Simulation summary

## MgCoSn (space group P4/nmm)
WC results
density of states within about 0.2 eV of the Fermi level: 0.740 states/eV per atom
largest spin moment on one atom: 0.000 μB

## CoLa2C2 (space group I4/mmm)
AM05 results
density of states within about 0.2 eV of the Fermi level: 0.854 states/eV per atom
largest spin moment on one atom: 0.000 μB

## weberite-type Gd3NbO7 (space group C2221), +4.5% shear deformation between [010] and [100]
TM results
largest spin moment on one atom: 6.749 μB

## Ca2Sr2SiGe (space group P-4m2)
TM results
volume: 33.1 Å³/atom

## C4H10F4SnS2 (space group P21/c)
HSE06+D3 results
density: 2.323 g/cm³
mean distance to the nearest neighbour: 1.363 Å
lattice constant a: 7.221 Å
lattice constant b: 11.53 Å
lattice constant c: 12.21 Å
β of the conventional cell: 116.9 °

## Fr4CaP2 (space group R-3m)
r²SCAN results
elastic constant C33: 26.23 GPa
elastic constant C44: 2.87 GPa
Poisson's ratio (Hill average): 0.356
longitudinal speed of sound in a polycrystal: 1.916 km/s
transverse speed of sound in a polycrystal: 0.905 km/s
elastic Debye temperature: 80.48 K

## Ru3Ni5 (space group Cmmm)
mBEEF results
remark: doubtful: it includes the strain energy of another functional's geometry
formation energy: 0.18 eV/atom

## MnPtNi4 (space group C2/m)
GGA-PBEsol results
formation energy: -0.10 eV/atom

## GePBr (space group P63mc)
rev-vdW-DF2 results
remark: without LO-TO splitting
highest zone-center phonon: 337 cm-1

## Cs2SeI6 (space group Fm-3m)
DD-RSH-CAM results
calculated smallest direct gap: 2.235 eV

## Nb4MoGe3 (space group I4/mcm)
LDA results
density of states within about 0.4 eV of the Fermi level: 0.599 states/eV per atom

## Sr2MgO2I2 (space group C2/m), (001) biaxial strain, ε = +2%
GGA-PBEsol results
volume: 24.6 Å³/atom